Calculations on SnPtS2Te2 (space group P2/m) (ε_biax = +1.2% in the (001) plane) with rev-vdW-DF2 yield a density of states within about 0.2 eV of the Fermi level of 0.212 states/eV per atom, an energy relative to the unstrained cell of 1.436 meV/atom and a mean in-plane stress, positive in tension of 0.848 GPa.

Calculations on intermetallic Ti2Fe (space group I4/mmm) (ε_biax = +0.5% in the (110) plane) with WC yield a density of states within about 0.2 eV of the Fermi level of 1.233 states/eV per atom and a mean Fermi velocity of 2.369 10⁵ m/s.

Calculations on ordered FeIn0.2Al0.8 (space group P4/mmm) with GGA-PBEsol yield a density of states within about 0.2 eV of the Fermi level of 1.143 states/eV per atom, a spin polarisation near the Fermi level of -62.28 %, a largest spin moment on one atom of 1.981 μB and an orbital moment of the most magnetic element of 0.055 μB.

Calculations on intermetallic La2Ni3MnSn4 (space group P-4m2) with HSE (remark: not the ground state) yield a density of states within about 0.2 eV of the Fermi level of 0.402 states/eV per atom, a spin polarisation near the Fermi level of -7.14 % and a largest spin moment on one atom of 4.384 μB.

Calculations on intermetallic La2NiCu (space group P4/mmm) with OFR2 yield a density of states within about 0.2 eV of the Fermi level of 1.015 states/eV per atom and a mean Fermi velocity of 3.797 10⁵ m/s.

Calculations on Ni2Pd4Ge3 (nickel palladium germanide) (space group Amm2) (ε_biax = +2% in the (001) plane) with r²SCAN yield a density of states within about 0.2 eV of the Fermi level of 0.299 states/eV per atom.

Calculations on intermetallic Ti3Pd5 (space group P4/mmm) (-1.2% uniaxial strain parallel to [100]) with optB88-vdW yield a density of states within about 0.2 eV of the Fermi level of 0.714 states/eV per atom.

Calculations on intermetallic IrAg2CuAl4 (space group P3m1) (ε_biax = +0.5% in the (0001) plane) with HSE yield a density of states within about 0.2 eV of the Fermi level of 0.186 states/eV per atom.

With r²SCAN, we obtain for gamma-iron disilicide (ε_biax = +1% in the (111) plane) a density of states within about 0.2 eV of the Fermi level of 0.844 states/eV per atom, a mean Fermi velocity of 4.187 10⁵ m/s, an energy relative to the unstrained cell of 1.851 meV/atom and a mean in-plane stress, positive in tension of 2.325 GPa.

With r²SCAN, we obtain for HfCr3C2N2 (space group R-3m) (remark: not the ground state) a density of states within about 0.2 eV of the Fermi level of 0.537 states/eV per atom, a spin polarisation near the Fermi level of 83.13 % and a largest spin moment on one atom of 2.583 μB.

With r²SCAN, we obtain for CrRu5 (space group Cmmm) a density of states within about 0.2 eV of the Fermi level of 1.154 states/eV per atom.

Calculations on intermetallic TaAl5 (space group R32) with LAK yield a density of states within about 0.2 eV of the Fermi level of 0.194 states/eV per atom.

Calculations on K3RbPbP2 (potassium rubidium lead phosphide) (space group R3m) with WC yield a density of states within about 0.2 eV of the Fermi level of 1.030 states/eV per atom.

Calculations on CeAu2Si2 (space group I4/mmm) (on the lattice of CeCu2Si2) with LDA yield a density of states within about 0.2 eV of the Fermi level of 1.189 states/eV per atom.

With LDA, we obtain for intermetallic MnCuCoAl (space group F-43m) a density of states within about 0.2 eV of the Fermi level of 0.758 states/eV per atom, a mean Fermi velocity of 3.578 10⁵ m/s, a spin polarisation near the Fermi level of -25.29 % and a largest spin moment on one atom of 2.713 μB.

Calculations on intermetallic Co5Ni (space group Cmmm) with r²SCAN yield a density of states within about 0.2 eV of the Fermi level of 0.911 states/eV per atom, a spin polarisation near the Fermi level of -70.56 % and a largest spin moment on one atom of 1.943 μB.

With rev-vdW-DF2, we obtain for Ge2BiSbSe6 (space group Cm) a density of states within about 0.2 eV of the Fermi level of 0.323 states/eV per atom.

With r²SCAN, we obtain for intermetallic Fe5Sn (space group C2/m) (ferromagnetic) a density of states within about 0.2 eV of the Fermi level of 0.454 states/eV per atom, a spin polarisation near the Fermi level of -26.57 % and a largest spin moment on one atom of 2.754 μB.

Calculations on intermetallic HfRu6Sn (space group P4/mmm) with GGA-PBEsol yield a density of states within about 0.2 eV of the Fermi level of 1.345 states/eV per atom.

Calculations on RbIrSbO6 (space group P312) (sheared by +3.6% between the [11-20] and [0001] axes) with GGA-PBEsol yield a density of states within about 0.2 eV of the Fermi level of 0.654 states/eV per atom, a spin polarisation near the Fermi level of 36.05 % and a largest spin moment on one atom of 0.753 μB.

With GGA-PBEsol, we obtain for intermetallic CoAgInBi (space group Pmn2_1) (-0.75% uniaxial strain parallel to [100]) a density of states within about 0.2 eV of the Fermi level of 0.576 states/eV per atom, an energy relative to the unstrained cell of 0.216 meV/atom and a uniaxial stress, positive in tension of -0.410 GPa.

Calculations on intermetallic RuCu5Pd3 (space group Imm2) with LDA yield a density of states within about 0.2 eV of the Fermi level of 0.959 states/eV per atom, a spin polarisation near the Fermi level of -16.79 % and a largest spin moment on one atom of 0.587 μB.

Calculations on Ba2CuP2 (barium copper phosphide) (space group Cmc2_1) with optPBE-vdW yield a density of states within about 0.2 eV of the Fermi level of 0.621 states/eV per atom.

With TPSS, we obtain for RuO2 (ruthenium dioxide) (space group P4_2/mnm) (sheared by +1.5% between the [110] and [001] axes) a density of states within about 0.2 eV of the Fermi level of 0.535 states/eV per atom.

With GGA-PBEsol, we obtain for SrAuAs (strontium gold arsenide) (space group P-6m2) (ε_biax = -2.4% in the (0001) plane) a density of states within about 0.2 eV of the Fermi level of 0.305 states/eV per atom, a mean Fermi velocity of 4.227 10⁵ m/s, an energy relative to the unstrained cell of 18.44 meV/atom and a mean in-plane stress, positive in tension of -5.231 GPa.

With HSE12s, we obtain for intermetallic Ta6V2Au (space group Immm) a density of states within about 0.2 eV of the Fermi level of 0.735 states/eV per atom.

With GGA-PBEsol, we obtain for intermetallic MoFe4Au (space group F-43m) (ε_biax = +2% in the (001) plane) (remark: doubtful) a density of states within about 0.2 eV of the Fermi level of 0.808 states/eV per atom, a spin polarisation near the Fermi level of -8.24 %, a largest spin moment on one atom of 1.806 μB, an energy relative to the unstrained cell of 9.983 meV/atom and a mean in-plane stress, positive in tension of 6.593 GPa.

With MS-B86bl, we obtain for ZrPt4Au4 (space group I4/mmm) a density of states within about 0.2 eV of the Fermi level of 0.288 states/eV per atom.

Calculations on intermetallic MnCo7 (space group Fm-3m) with WC yield a density of states within about 0.2 eV of the Fermi level of 1.496 states/eV per atom, a spin polarisation near the Fermi level of -11.48 % and a largest spin moment on one atom of 1.757 μB.

With LDA+U, we obtain for BaCuSeO6 (space group P312) a density of states within about 0.2 eV of the Fermi level of 0.580 states/eV per atom.

Calculations on intermetallic Hf2Rh2Zn (space group Immm) (at the lattice parameters of Hf2Co2Zn) with vdW-DF-cx yield a density of states within about 0.2 eV of the Fermi level of 0.734 states/eV per atom.

With GGA-PBEsol, we obtain for intermetallic Hf3FeRh2 (space group P4/mmm) (ε_biax = +1.2% in the (001) plane) a density of states within about 0.2 eV of the Fermi level of 0.813 states/eV per atom, a spin polarisation near the Fermi level of 10.25 %, a largest spin moment on one atom of 0.824 μB and a mean in-plane stress, positive in tension of 0.128 GPa.